DFT results

| formula | case | functional | remark | ΔE_uptake of the ligand [eV] |
|---|---|---|---|---|
| fluorinated monoclinic HfO2(-111), with 18.3 F per nm² | reaction Hf(NH2)2* + F* + NH3(g) → Hf(NH2)3* + HF(g) at a top Hf atom (originally bonded to already come out onto the surface, 6.3 Å from its site, and has 6 F), in a rebuilt form of the surface, 1.31 nm² cell | RPBE//r2SCAN+rVV10 | not checked against measurements; the surface has many rebuilt forms, and lower ones may exist; the surface is metastable, as it has a lower form | 0.87 |
| five-coordinate site of α-AlF3(01-12) | reaction AlBr* + F* + HBr(g) → AlBr2* + HF(g) at a top Al atom (originally bonded to 5 F), periodic surface cell, 1.92 nm² in area | HSE06-D3(BJ)//r2SCAN+rVV10 | not checked against measurements; a state may be metastable | 0.46 |
| fluorinated α-Al2O3(0001), with 15.3 F per nm² | reaction Al(Me2amd)* + F* + H(Me2amd)(g) → Al(Me2amd)2* + HF(g) (Me2amd = N,N'-dimethylacetamidinate) at a top Al atom (originally bonded to 3 O and 3 F), 1.37 nm² cell | rev-vdW-DF2//r2SCAN+rVV10 | not checked against measurements | 0.45 |
| ZnF2(110) surface | reaction Zn* + CO(g) → Zn(CO)* at a top Zn atom (originally bonded to 5 F), periodic surface cell, 1.65 nm² in area | rev-vdW-DF2//r2SCAN+rVV10 | not checked against measurements | -0.56 |
| InF3(01-12) surface | reaction In* + F* + SiH4(g) → InH* + SiH3F(g) at a top In atom (originally bonded to 6 F), periodic surface cell, 1.17 nm² in area | r2SCAN+rVV10 | not checked against measurements; a state may be metastable | 0.18 |
| amorphous HfF4 | reaction Hf* + F* + SiBr4(g) → HfBr* + SiFBr3(g) at a top Hf atom (originally bonded to 6 F), periodic surface cell, 1.39 nm² in area | rev-vdW-DF2//r2SCAN+rVV10 | not checked against measurements; one site of one small amorphous model | -0.26 |
| GaF3(01-12) at its fivefold site | reaction Ga* + F* + Si(CH3)3(OCH3)(g) → Ga(OCH3)* + SiF(CH3)3(g) at a top Ga atom (originally bonded to 5 F), 2.01 nm² cell | HSE06-D3(BJ)//r2SCAN+rVV10 | not checked against measurements | -0.74 |
| β-ZrF4(100) slab | reaction Zr* + F* + SiCl4(g) → ZrCl* + SiFCl3(g) at a top Zr atom (originally bonded to 6 F), periodic surface cell, 1.54 nm² in area | r2SCAN+rVV10 | not checked against measurements | -0.29 |
| fluorinated wurtzite ZnO (10-10) surface with an F coverage of 11.9 nm⁻² | reaction Zn* + F* + Zn(C2H5)2(g) → Zn(C2H5)* + ZnF(C2H5)(g) at a top Zn atom (originally bonded to 4 F and 1 O), periodic surface cell, 1.34 nm² in area | rev-vdW-DF2//r2SCAN+rVV10 | not checked against measurements; the surface is metastable, as it has a lower form | 0.20 |
| β-Si3N4(0001) slab whose surface carries 6.0 F atoms and 6.0 NH species per nm² | reaction Si* + F* + H2(g) → SiH* + HF(g) at a top Si atom (originally bonded to 3 N and 1 F), periodic surface cell, 1.50 nm² in area | r2SCAN+rVV10 | not checked against measurements | 1.59 |
| fluorinated monoclinic ZrO2(-111), with 18.0 F per nm² | reaction Zr(NMe2)2* + F* + HNMe2(g) → Zr(NMe2)3* + HF(g) at a top Zr atom (originally bonded to already come out onto the surface, 6.4 Å from its site, and has 6 F), in a rebuilt form of the surface, 1.33 nm² cell | RPBE//r2SCAN+rVV10 | not checked against measurements; includes a rearrangement of the surface; the surface has many rebuilt forms, and lower ones may exist; the surface is metastable, as it has a lower form | 1.13 |
| fluorinated bixbyite Y2O3(111), with 3.1 F per nm² | reaction Y* + F* + HCOOH(g) → Y(HCOO)* + HF(g) at a top Y atom (originally bonded to 3 O and 3 F), 1.94 nm² cell | HSE06-D3(BJ)//r2SCAN+rVV10 | not checked against measurements; a state may be metastable | 0.12 |